| Crystal | Space group | Case | Theory | Remark | Result |
|---|---|---|---|---|---|
| Cs2PtF6 | P-3m1 | Sr substituting for Cs, 16.7% Sr | AM05 | - | net spin magnetization integrated over the cell 1 μ_B; largest local magnetic moment (spin contribution) 0.200 μ_B |
| perovskite LaLuO₃ | - | Hf(La), 1 in every 8 substituted | r²SCAN | - | net spin magnetization integrated over the cell 1 μ_B; largest local magnetic moment (spin contribution) 0.176 μ_B |
| Al2B5N7 | R3m | Zn substituting for B (site 2 of 5), 20% Zn | PBEsol+SOC | doubtful | net spin magnetization integrated over the cell 0.240 μ_B; largest local magnetic moment (spin contribution) 0.143 μ_B; max. abs. orbital moment on a single atom 0.001 μ_B |
| suredaite (PbSnS₃) | - | Bi(Sn), 1 in every 8 substituted | optPBE-vdW | doubtful | net spin magnetization integrated over the cell 0.380 μ_B; largest local magnetic moment (spin contribution) 0.034 μ_B |